DFT (PBEsol) run on Al₃NiPt₄ [I4/mmm, #139] (remark: doubtful: the cell and its end members may not have kept one structure) finished: energy of mixing from NiPt and AlPt in the P4/mmm structure = -111.5 meV/atom
DFT (LDA) run on AlNiPt2 [P4/mmm] (remark: doubtful: it includes the strain energy of another functional's geometry) finished: energy of mixing from NiPt and AlPt in the P4/mmm structure = -179.9 meV/atom